First-principles data

r²SCAN+D4 gives monoclinic C₈H₄N₂S₂ (P2₁/c) (pressure: 1.5 GPa) a m_h* (harmonic average over directions) of 2.151 m0.
MS0 gives tetragonal HgLiNaTe₂ (I-4m2) a m_h* (harmonic average over directions) of 0.123 m0.
r2SCAN gives monoclinic H₄MnO₂Cl₂ (C2/m) (under uniaxial strain of +3% in the [001] direction, other dimensions fixed) (remark: not the ground state; doubtful) a m_h* (harmonic average over directions) of 2.020 m0.
r²SCAN+D3(BJ) gives epsilon-TeI₄ (ε_biax = +2.4% in the (001) plane, all other strains zero) a m_h* (harmonic average over directions) of 1.305 m0, a strain-induced change in total energy of 2.968 meV per atom and an avg. in-plane stress (+ = tension) of 0.437 GPa.